the aqueous Ge(OH)-OGeOH + H₂O₂ reaction (Ge–O cleaved, etchant O–O bond preserved, GeO cluster model) (associative attack at 1 molar etchant, with 3 more water molecules included explicitly) was studied in ωB97M-V/SMD//B3LYP-D4 (remark: this method missed its lab check), where its free energy of activation ΔG_act (25 °C, max. rise from reactants or any prior minimum, even off-path) equals 36.7 kJ/mol, its log10 of the Eyring rate constant per bond (s⁻¹) at 25 °C and 1 M etchant equals 6.4 and its Eyring log(k2/M⁻¹ s⁻¹) per bond at 25 °C and infinite dilution equals 6.8. neutral hydrolysis of the Si–O bond in the Zr silicate model cluster SiF₃-OZr(OH)₃ in water (+3 explicit H2O, pure H2O, associative, not the lowest path found) was studied in ωB97M-V/SMD//B3LYP-D4 (remark: this method missed its lab check; the metal has fewer neighbors than in many solids, so may react far more easily than its film; the metal may hold too few waters; forms with a further bridge, which can be much lower, were left out), where its free energy of activation ΔG_act (25 °C, max. rise from reactants or any prior minimum) equals 51.8 kJ/mol. Within DLPNO-CCSD(T)/CBS//B3LYP-D4 plus ωB97M-V/SMD solvation, cleavage of the Si–O bond in Si(OSiH₃)₂(CH₃)-OSiH₃, a molecular model of low-k organosilicate glass, by aqueous HF + H₃O⁺ (3 additional explicit solvent waters, etchant standard state 1 mol/L, etchant pieces together from the start, second alternative route, associative) (remark: this method missed its lab check) is found to have a free energy of activation ΔG_act (25 °C, max. rise from reactants or any prior minimum) of 96.2 kJ/mol. the aqueous cleavage of the Ge-O bond of Ge(GeH3)2(OH)-OGeH3 (a cluster model of germanium's native oxide) by H2O2 (keeping its O-O bond) (associative attack at 1 molar etchant, with 3 more water molecules included explicitly) was studied in ωB97M-V/SMD//B3LYP-D4 (remark: this method missed its lab check), where its free energy of activation ΔG_act (25 °C, max. rise from reactants or any prior minimum) equals 90.5 kJ/mol, its log10 of the Eyring rate constant per bond (s⁻¹) at 25 °C and 1 M etchant equals -3.1 and its Eyring log(k2/M⁻¹ s⁻¹) per bond at 25 °C and infinite dilution equals -3.1. Within LC-ωPBE-D3(BJ)/SMD//B3LYP-D4, the aqueous cleavage of the Ge-H bond of Ge(SiH3)3-H (a cluster model of SiGe) by OH⁻ with N(CH3)4⁺ (3 further explicit waters, etchant at 1 mol/L, its parts already together, an alternative to the lowest path found, associative path) (remark: this method missed its lab check; rough, as a constrained structure stands in for a saddle; ωB97M-V's barriers for Ge and SiGe are far above those from measured etch rates) is found to have a free energy of activation ΔG_act (25 °C, max. rise from reactants or any prior minimum) of 129.3 kJ/mol. Within PBE0-D3(BJ)/SMD//B3LYP-D4, the wet-etch reaction in which aqueous HF₂⁻ breaks the Si-Si bond of silicon modeled as a Si(SiH₃)(OH)₂-SiH₃ cluster (A-type (associative) path, +1 explicit H2O, 1 M etchant) (remark: this method missed its lab check; with so few waters the barrier may be far off) is found to have a free energy of activation ΔG_act (25 °C, max. rise from reactants or any prior minimum) of 58.5 kJ/mol and a log10 of the Eyring rate constant per bond (s⁻¹) at 25 °C and 1 M etchant of 2.5. Within ωB97M-V/C-PCM//B3LYP-D4, the oxidation of the Ge–Si bond in GeH(OH)₂-SiH₃ (a cluster model of SiGe) by aqueous H₂O₂ in the presence of F⁻ (1 mol dm⁻³ preassociated etchant, 3 further water molecules treated explicitly, oxidation in more than one elementary step) (remark: this method missed its lab check; ωB97M-V's barriers for Ge and SiGe are far above those from measured etch rates) is found to have a free energy of activation ΔG_act (25 °C, max. rise from reactants or any prior minimum) of 64.9 kJ/mol and a common logarithm of the transition-state theory (TST) rate per bond per second with 1 molar pre-associated etchant at 25 °C of 1.4. Within DLPNO-CCSD(T)/CBS//B3LYP-D4 plus ωB97M-V/SMD solvation, the oxidation of the In–P bond in the InP cluster model In(OH)₂(H₂O)-PH₂ by H₂O₂ in aqueous solution (multistep oxidation pathway, [etchant] = 1 M, without additional explicit water) (remark: this method missed its lab check; B3LYP-D4 and ωB97M-V disagree, so the saddle may be misplaced; the metal has fewer neighbors than in many solids, so may react far more easily than its film; the metal may hold too few waters; ωB97M-V's barriers on metals are below measured ones) is found to have a free energy of activation ΔG_act (25 °C, max. rise from reactants or any prior minimum) of 114.6 kJ/mol and a log10 of the Eyring rate constant per bond (s⁻¹) at 25 °C and 1 M etchant of -7.3. the aqueous cleavage of the Hf-O bond of HfF3-OSi(OH)3 (a cluster model of a silicate of Hf) by H2O2 (keeping its O-O bond) (3 further explicit waters, etchant at 1 mol/L, a path on which the metal first binds the new group) was studied in r²SCAN-D4/SMD//B3LYP-D4 (remark: this method missed its lab check; B3LYP-D4 and ωB97M-V disagree, so the saddle may be misplaced; the metal has fewer neighbors than in many solids, so may react far more easily than its film; the metal may hold too few waters; ωB97M-V's barriers on metals are below measured ones; forms with a further bridge, which can be much lower, were left out), where its free energy of activation ΔG_act (25 °C, max. rise from reactants or any prior minimum) equals 30.1 kJ/mol and its log10 of the Eyring rate constant per bond (s⁻¹) at 25 °C and 1 M etchant equals 7.5. the Si(OSiH₃)₂(SiH₃)-H + H₂O₂ + HCl reaction in water oxidizing the Si-H bond (cluster model of silicon's native oxide) (one-step oxidation mechanism, with 3 additional explicit waters, etchant as a preformed complex at 1 M) was studied in ωB97M-V/C-PCM//B3LYP-D4 (remark: this method missed its lab check), where its free energy of activation ΔG_act (25 °C, max. rise from reactants or any prior minimum) equals 132.8 kJ/mol and its common logarithm of the transition-state theory (TST) rate per bond per second with 1 molar pre-associated etchant at 25 °C equals -10.5. Si–Si oxidation by HO₂⁻(aq) in silicon modeled as the SiF₃-SiH₂SiH₃ cluster (explicit solvation by 3 extra H2O, etchant conc. 1 M, nonconcerted oxidation, alternate mechanism to the lowest found) was studied in DLPNO-CCSD(T)/CBS//B3LYP-D4 plus ωB97M-V/SMD solvation (remark: this method missed its lab check; rough, as a constrained structure stands in for a saddle), where its free energy of activation ΔG_act (25 °C, max. rise from reactants or any prior minimum) equals 27.9 kJ/mol. Within ωB97M-V/C-PCM//B3LYP-D4, the aqueous-phase reaction of H2O with Si(OH)₃-SiH(SiH₃)₂ (Si cluster model) that breaks the Si-Si bond (3 additional explicit water molecules, pure water, associative mechanism) (remark: this method missed its lab check) is found to have a free energy of activation ΔG_act (25 °C, max. rise from reactants or any prior minimum) of 92.4 kJ/mol and a common logarithm of the transition-state theory (TST) rate per bond per second in pure water at 25 °C of -3.4. Si-Si bond cleavage in SiH(OSiH₃)(SiH₃)-SiH₃ (a cluster model of the native oxide on silicon) by NH₂O⁻ in aqueous solution (associative attack at 1 molar etchant, with 3 more water molecules included explicitly) was studied in r²SCAN-D4/SMD//B3LYP-D4 (remark: this method missed its lab check), where its free energy of activation ΔG_act (25 °C, max. rise from reactants or any prior minimum) equals 53.4 kJ/mol and its log10 of the Eyring rate constant per bond (s⁻¹) at 25 °C and 1 M etchant equals 3.4. Within ωB97M-V/C-PCM//B3LYP-D4, the aqueous oxidation of the Ge-Si bond of GeH(OH)2-SiH3 (a cluster model of SiGe) by H2O2 (3 further explicit waters, etchant at 1 mol/L, an alternative to the lowest path found, multistep oxidation) (remark: this method missed its lab check; ωB97M-V's barriers for Ge and SiGe are far above those from measured etch rates) is found to have a free energy of activation ΔG_act (25 °C, max. rise from reactants or any prior minimum) of 76.5 kJ/mol. the aqueous oxidation of the Si-B bond of SiH2(OH)-BH3⁻ (a cluster model of boron-doped silicon) by H2O2 with HCl (one-step oxidation mechanism, with 3 additional explicit waters, etchant as a preformed complex at 1 M) was studied in ωB97M-V/C-PCM//B3LYP-D4 (remark: this method missed its lab check; another of the molecules may react from a side branch more easily; a lower path may exist), where its free energy of activation ΔG_act (25 °C, max. rise from reactants or any prior minimum, even off-path) equals 125.6 kJ/mol and its common logarithm of the transition-state theory (TST) rate per bond per second with 1 molar pre-associated etchant at 25 °C equals -9.2. the aqueous oxidation of the Si-Si bond of SiH(OSiH3)(SiH3)-SiH3 (a cluster model of silicon's native oxide) by H2SO5 (3 additional explicit waters, 1 M preassociated etchant, alternative (not the lowest) path, one-step oxidation) was studied in LC-ωPBE-D3(BJ)/SMD//B3LYP-D4 (remark: this method missed its lab check), where its free energy of activation ΔG_act (25 °C, max. rise from reactants or any prior minimum) equals 134.7 kJ/mol. Within ωB97M-V/SMD//B3LYP-D4, the reaction of Si(NHSiH₃)(NH₂)₂-NHSiH₃ (cluster model of silicon nitride) with HO₂⁻ in water that cleaves the Si-N bond of the cluster while leaving the O-O bond of HO₂⁻ intact (associative attack at 1 molar etchant, with 3 more water molecules included explicitly) (remark: this method missed its lab check; ωB97M-V's Si-N barriers are far below those from measured etch rates) is found to have a free energy of activation ΔG_act (25 °C, max. rise from reactants or any prior minimum) of 57.1 kJ/mol, a log10 of the Eyring rate constant per bond (s⁻¹) at 25 °C and 1 M etchant of 2.8 and an Eyring log(k2/M⁻¹ s⁻¹) per bond at 25 °C and infinite dilution of 2.8. Within PBE0-D3(BJ)/SMD//B3LYP-D4, the oxidation of the Si–C bond in low-k OSG (modeled as a Si(OSiH₃)(OH)₂-CH₃ cluster) by H₂O₂ in water (3 extra explicit H2O, [etchant] = 1 M, multistep oxidation pathway) (remark: this method missed its lab check) is found to have a free energy of activation ΔG_act (25 °C, max. rise from reactants or any prior minimum) of 155.0 kJ/mol and a log10 of the Eyring rate constant per bond (s⁻¹) at 25 °C and 1 M etchant of -14.4. Within LC-ωPBE-D3(BJ)/SMD//B3LYP-D4, H₃O⁺-assisted Si–O bond scission by HF in the hafnium silicate cluster SiF₃-OHf(OH)₃ in water (associative mechanism, 3 additional explicit waters, preformed etchant complex at 1 mol/L) (remark: this method missed its lab check; the metal has fewer neighbors than in many solids, so may react far more easily than its film; the metal may hold too few waters; forms with a further bridge, which can be much lower, were left out) is found to have a free energy of activation ΔG_act (25 °C, max. rise from reactants or any prior minimum) of 40.0 kJ/mol and a common logarithm of the transition-state theory (TST) rate per bond per second with 1 molar pre-associated etchant at 25 °C of 5.8. Si–Si oxidation by HO₂⁻(aq) in silicon modeled as the Si(SiH₃)F₂-SiH₃ cluster (explicit solvation by 2 extra H2O, etchant conc. 1 M, nonconcerted oxidation, alternate mechanism to the lowest found) was studied in ωB97M-V/SMD//B3LYP-D4 (remark: this method missed its lab check; rough, as a constrained structure stands in for a saddle), where its free energy of activation ΔG_act (25 °C, max. rise from reactants or any prior minimum) equals 34.6 kJ/mol. Within LC-ωPBE-D3(BJ)/SMD//B3LYP-D4, Ge-Ge bond cleavage by F⁻ in the germanium cluster model Ge(GeH₃)(OH)₂-GeH₃ in water (4 added explicit waters, c(etchant) = 1 mol/L, direct no-adduct path instead of the lowest path located) (remark: this method missed its lab check; ωB97M-V's barriers for Ge and SiGe are far above those from measured etch rates) is found to have a free energy of activation ΔG_act (25 °C, max. rise from reactants or any prior minimum) of 126.5 kJ/mol. Within r²SCAN-D4/SMD//B3LYP-D4, the aqueous cleavage of the Si-O bond of SiF2-O in the ring SiF2O(SiH2O) (a cluster model of strained SiO2) by water (helped by H3PO4) (3 further explicit waters, etchant at 1 mol/L, associative path) (remark: this method missed its lab check; rough, as its top isn't a saddle) is found to have a free energy of activation ΔG_act (25 °C, max. rise from reactants or any prior minimum) of 25.0 kJ/mol and a log10 of the Eyring rate constant per bond (s⁻¹) at 25 °C and 1 M etchant of 8.4. the aqueous cleavage of the Si-Sb bond of Si(OH)3-SbH2 (a cluster model of antimony-doped silicon) by water (3 further explicit waters, in pure water, associative path) was studied in LC-ωPBE-D3(BJ)/SMD//B3LYP-D4 (remark: this method missed its lab check), where its free energy of activation ΔG_act (25 °C, max. rise from reactants or any prior minimum) equals 68.5 kJ/mol and its common logarithm of the transition-state theory (TST) rate per bond per second in pure water at 25 °C equals 0.8. Within PBE0-D3(BJ)/SMD//B3LYP-D4, the Si-C bond-breaking step in the aqueous etch of Si(OH)F₂-CH₃ (cluster model of an organosilicate low-k dielectric) by water aided by ethylenediamine (associative attack at 1 molar etchant, with 3 more water molecules included explicitly) (remark: this method missed its lab check) is found to have a free energy of activation ΔG_act (25 °C, max. rise from reactants or any prior minimum) of 144.3 kJ/mol and a log10 of the Eyring rate constant per bond (s⁻¹) at 25 °C and 1 M etchant of -12.5. Within LC-ωPBE-D3(BJ)/SMD//B3LYP-D4, the cleavage of the Si–N bond of the silicon nitride cluster model Si(OH)₃-NHSiH₃ by HF in aqueous solution (A-type (associative) path, +1 explicit H2O, 1 M etchant) (remark: this method missed its lab check; ωB97M-V's Si-N barriers are far below those from measured etch rates) is found to have a free energy of activation ΔG_act (25 °C, max. rise from reactants or any prior minimum) of 63.3 kJ/mol and a log10 of the Eyring rate constant per bond (s⁻¹) at 25 °C and 1 M etchant of 1.7. Within LC-ωPBE-D3(BJ)/SMD//B3LYP-D4, water-induced Si–N bond scission in aqueous SiF₃-NHSi(CH₃)₃ (a molecular model of SiCN) (3 additional explicit water molecules, pure water, associative mechanism) (remark: this method missed its lab check; rough, as its top isn't a saddle; ωB97M-V's Si-N barriers are far below those from measured etch rates) is found to have a free energy of activation ΔG_act (25 °C, max. rise from reactants or any prior minimum) of 34.8 kJ/mol and a common logarithm of the transition-state theory (TST) rate per bond per second in pure water at 25 °C of 6.7. Within ωB97M-V/C-PCM//B3LYP-D4, aqueous H₂O₂ with HCl oxidizing the Ge-Ge bond of the germanium model cluster GeH(GeH₃)₂-GeH₃ (one-step oxidation mechanism, with 3 additional explicit waters, etchant as a preformed complex at 1 M) (remark: this method missed its lab check; probably too high, as this functional overestimates saddles with a long O-O bond; ωB97M-V's barriers for Ge and SiGe are far above those from measured etch rates) is found to have a free energy of activation ΔG_act (25 °C, max. rise from reactants or any prior minimum) of 157.0 kJ/mol and a common logarithm of the transition-state theory (TST) rate per bond per second with 1 molar pre-associated etchant at 25 °C of -14.7. the aqueous cleavage of the As-O bond of As(OH)2-OAs(OH)2 (a cluster model of the native oxide of a III-V compound of As) by OH⁻ (3 further explicit waters, etchant at 1 mol/L, associative path) was studied in LC-ωPBE-D3(BJ)/SMD//B3LYP-D4 (remark: this method missed its lab check), where its free energy of activation ΔG_act (25 °C, max. rise from reactants or any prior minimum) equals 50.9 kJ/mol and its log10 of the Eyring rate constant per bond (s⁻¹) at 25 °C and 1 M etchant equals 3.9. Within ωB97M-V/C-PCM//B3LYP-D4, the aqueous reaction in which the HO₂⁻ anion oxidizes the germanium–silicon bond of the SiGe model cluster Ge(OH)₂F-SiH₃ (3 extra explicit H2O, [etchant] = 1 M, multistep oxidation pathway) (remark: this method missed its lab check; another path, with a much lower barrier, may be taken instead; ωB97M-V's barriers for Ge and SiGe are far above those from measured etch rates) is found to have a free energy of activation ΔG_act (25 °C, max. rise from reactants or any prior minimum) of 36.7 kJ/mol and a log10 of the Eyring rate constant per bond (s⁻¹) at 25 °C and 1 M etchant of 6.4. Within ωB97M-V/C-PCM//B3LYP-D4, the Si–N bond-breaking reaction between H₂PO₄⁻ and a cluster mimicking silicon nitride (Si(NH₂)(OH)₂-NH₂) under aqueous conditions (with 3 extra explicit water molecules and 1 M etchant, via an associative route other than the lowest route identified) (remark: this method missed its lab check; ωB97M-V's Si-N barriers are far below those from measured etch rates) is found to have a free energy of activation ΔG_act (25 °C, max. rise from reactants or any prior minimum) of 41.6 kJ/mol. Within r²SCAN-D4/SMD//B3LYP-D4, water-induced Si–O bond scission of SiH₃-OH in aqueous medium (3 additional explicit water molecules, pure water, associative mechanism) (remark: this method missed its lab check) is found to have a free energy of activation ΔG_act (25 °C, max. rise from reactants or any prior minimum) of 79.4 kJ/mol and a common logarithm of the transition-state theory (TST) rate per bond per second in pure water at 25 °C of -1.1. Within ωB97M-V/C-PCM//B3LYP-D4, the aqueous cleavage of the Si-C bond of Si(OSiH3)(OH)2-CH3 (a cluster model of a low-k organosilicate) by two HF (3 further explicit waters, etchant at 1 mol/L, its parts already together, associative path) (remark: this method missed its lab check) is found to have a free energy of activation ΔG_act (25 °C, max. rise from reactants or any prior minimum) of 180.1 kJ/mol and a common logarithm of the transition-state theory (TST) rate per bond per second with 1 molar pre-associated etchant at 25 °C of -18.8.